Computed values

indium on the hafnium site near the interface of a-HfO2 on a-In2O3, layer: amorphous HfO2, distance from interface 1: 0.4 Å, bonded atoms: 6 O by HISS (remark: one site in one model; involves a charge at which the stack's own anions bond to each other; not converged with the cell's size; the same calculation in HSE06 missed its lab check) → effective correlation energy U (charge 0) -1.02 eV
pristine TiN(100), F atom (in C4F5; bonded to C; one of 4 alike) of reacted hexafluorobutadiene (split into C4F5 (on Ti) and F (on Ti)), θ = 0.86 nm⁻² by r²SCAN ΔSCF on r²SCAN+rVV10 geometries (remark: not checked against measurements; other products may be lower; the hole is probably overscreened in this small cell; a charge-transfer final state, so the main line may lie higher) → core-level F 1s binding-energy shift (relative to F bonded to C in gaseous C4F6, F-C 1.31 Å, after adding the adsorbate-free surface's work function) -3.38 eV, final-state (screening) part of the F 1s shift (relative to F bonded to C in gaseous C4F6, F-C 1.31 Å, after adding the adsorbate-free surface's work function) -1.56 eV
zircon-type ZrSiO4, Y_{Zr}–P_{Si} pair, global-minimum configuration found for each charge state by HSEsol (remark: not checked against measurements) → lowest principal value of the elastic dipole (positive if it expands the crystal) (charge 0) 4.9 eV, middle principal value of the elastic dipole (positive if it expands the crystal) (charge 0) 9.8 eV, highest principal value of the elastic dipole (positive if it expands the crystal) (charge 0) 9.8 eV
amorphous In-Ga-Zn-O (In:Ga:Zn = 2:1:2), O atom (bonded to 2 In, 1 Ga and 1 Zn at 1.93 to 2.20 Å), pristine structure from quench run 7 by r²SCAN with semicore states (remark: such values missed their lab check; a learned potential made the glass) → quadrupole coupling C_Q of ¹⁷O -3.36 MHz
reaction Si3H8* → SiH3SiH2SiH2* + H* on Si-terminated MnP-type RhSi(011) (axes b < a < c) precovered with 10.1 F per nm², 1.58 nm² surface supercell by harmonic transition-state theory on rev-vdW-DF2 (remark: this method missed its lab check on clean surfaces' barriers; the surface itself rearranges; the layer rearranges into a lower form than its reference; the layer has a lower arrangement that the search missed; counts from the reactant's rearranged layer; may include a further rebuilding of the surface; a lower path, on which other bonds change too, may exist; the barrier may be too low, as DFT didn't follow the whole path; DFT didn't follow the whole path) → log10 of the forward rate constant in s⁻¹ (200 °C) 10.6, log10 of the forward rate constant in s⁻¹ (300 °C) 11.0, log10 of the forward rate constant in s⁻¹ (400 °C) 11.2
amorphous In-Ga-Zn oxide (In:Ga:Zn = 1:4:1), 48 Ga atoms, defect-free, quenched sample 3 by LAK on r²SCAN geometries (remark: such values missed their lab check; a learned potential made the glass) → mean size of the quadrupole coupling C_Q of ⁷¹Ga (over all) 15.9 MHz, mean size of the quadrupole coupling C_Q of ⁷¹Ga (over the 31 bonded to 4 O) 16.7 MHz, mean size of the quadrupole coupling C_Q of ⁷¹Ga (over the 16 bonded to 5 O) 14.6 MHz
initially clean Cu(111) with 18.2 Cl atoms added per nm², recoil ejection of Cl from the surface, outermost surface Cl, 2-fold coordinated to Cu, kicked straight out along the normal, lateral cell area 0.66 nm², 0 K by r²SCAN molecular dynamics (remark: this method missed its lab check on differences between elements' cohesive energies; may be off, as the trajectory didn't conserve energy well) → threshold recoil energy 4.26 eV, ratio of the threshold recoil energy to the frozen-atom removal energy 1.12
alpha-Al2O3 [R-3c], Hg on Al's site, charge +2, spin 1/2, about C1 symmetry, nucleus: O with 3 Al at 1.89 to 2.02 Å and 1 Hg at 2.00 Å, 2.82 Å from the atom with the most spin by DFT-HSE06 → net p spin on the atom (in its PAW sphere) 0.034 electrons